According to DFT (LDA), ordered ZnTe$_{0.75}$Se$_{0.25}$ [P$\bar{4}$3m] has a m$_{e}$* of 0.08 m₀.

At the DFT-PBE level, Nb1 O10 Ta1 V2 [Pm] shows a m$_{e}$* of 1.32 m₀.